Simulation summary

* Mg8SeTe7 [Pmm2]: DFT (r2SCAN) heat of formation -1.10 eV/atom
* GaLuO$_3$ [Imma, orthorhombic]: DFT (r2SCAN) heat of formation -2.93 eV/atom
* Cu3 Lu1 P2 [P-3m1, #164]: PET-OMat-S (machine-learned potential) heat of formation -0.52 eV/atom
* BiNdTe [P4/nmm, tetragonal]: PET-OMat-S (machine-learned potential) heat of formation -1.09 eV/atom